Calculated properties

Within PET-OMat-S (machine-learned potential), BaNbS3 in P63/mmc is found to have a formation energy per atom of -1.5 eV per atom.